First-principles data

With r2SCAN+rVV10, we obtain for AgS3Br in P-1, triclinic a me* (19° from [110]) of 0.55 mₑ and a me* (20° from [1−10]) of 0.77 mₑ.

With r2SCAN meta-GGA, we obtain for FrAmSe2O8 in P-1, triclinic a me* (6° from [110]) of 29 mₑ.